Calculated properties

Fe2ZnAl (I-4m2), Cd_Zn center, 1 in 9 / PBEsol+DMFT / largest lasting moment of a d shell in the paramagnet: 1.808 μB / largest instantaneous moment of a d shell: 2.292 μB
CuAl4 (R-3m), (0001) surface, 11.1 Å film / hybrid DFT (HSE06) / density of states within about 0.2 eV of the Fermi level: 0.265 states/eV per atom
SrNiH6 (R-3m), (11-20) surface, 11.6 Å film / DFT (r2SCAN) / ionization potential: 5.83 eV
lithium hexahydridoplatinate(IV) (Fm-3m), Fe_Pt center, 1 in 8 / AM05 / theoretical widest gap near the Fermi level: 1.736 eV / theoretical gap between filled and empty levels: 0.000 eV
CoNi6Sb (P4/mmm) / PBEsol+DMFT / largest lasting moment of a d shell in the paramagnet: 1.482 μB / largest instantaneous moment of a d shell: 1.821 μB
Cu3Au-type PtCu3 / DFT-PBEsol / volume: 12.3 Å³ per atom
distrontium stannate (Cmce), Ir_Sn center, 1 in 4 / DFT-PBEsol / theoretical gap between filled and empty levels: 0.000 eV
HfNbMn2(110) slab (P4/mmm), 4.3 Å film / hybrid DFT (HSE06) / density of states within about 0.2 eV of the Fermi level: 0.721 states/eV per atom / spin polarisation near the Fermi level: -18.22 % / largest spin moment on one atom: 3.401 μB